First-principles data

Crystal, Symmetry, Case, Functional, Theoretical smallest direct gap [eV]
Mg₂LaNbO₆, "C2/m, monoclinic", -, hybrid DFT (HSE06), 4.622
Cd₄HgS₄Te, "Cm, monoclinic", ε_biax = -1.6% in the (001) plane, mBEEF, 0.599
Al₄GaN₅, "I4̄m2, tetragonal", -, hybrid DFT (HSE06), 4.647
Cd₄Hg₂SeTe₅, "Cm, monoclinic", pressure: 3 GPa, hybrid DFT (HSE06), 1.014
SbS2, C2/m, started as C2/m, B1WC, 2.137
SeOCl₂, "Pca2₁, orthorhombic", -, DFT-LDA, 3.332
H8TiN2F6, P-3m1, -, rev-vdW-DF2, 4.819
Li₂AgF₃, "P3̄m1, trigonal", pressure: 1.5 GPa, EV93, 2.816
NaHCl₂, "Pnnm, orthorhombic", +3% uniaxial deformation along [010], evGW0@r2SCAN, 8.888
Pb₅S₂Se₂Te, "C2/m, monoclinic", -2.25% uniaxial deformation along [010], GW (G0W0@HSE06), 0.739
SnBrI, "Pnma, orthorhombic", ε_biax = +1.5% in the (001) plane, evGW0@PBEsol, 3.442
RbPH, "P1, triclinic", in the unit cell of CsPH, RS-DDH, 3.815